{"formula": "amorphous InGaZnO₄ with a low mass density of 5.53 g cm⁻³", "case": "O atom (bonded to 2 In, 1 Ga and 1 Zn at 1.88 to 2.26 Å), melt-quench model no. 5, without defects", "xc": "HSE06 on r2SCAN geometries", "remark": "such values missed their lab check; a learned potential made the glass; the sign means little, as η is near 1", "nuclear quadrupole coupling constant C_Q of ¹⁷O [MHz]": -3.07}